Calculated properties

* HfGeSe3S, sheet: r²SCAN+rVV10 (remark: doubtful: it includes the strain energy of another functional's geometry) energy of mixing from Ge2Se3S and Hf2Se3S as such sheets 84.87 meV/atom